Simulation summary

MgNaAs (space group P4/nmm) was studied in PBE+D3(BJ) (remark: without LO-TO splitting), where its maximum zone-center phonon frequency (no LO-TO splitting) equals 330 cm-1.